Task: estimate the DFT-r2SCAN result for Fe6Ge2B [P-62m].
Answer: enthalpy of formation -0.1 eV/atom

Task: estimate the r2SCAN+rVV10 result for Sr4PI5 [C2/m].
Answer: enthalpy of formation -1.8 eV/atom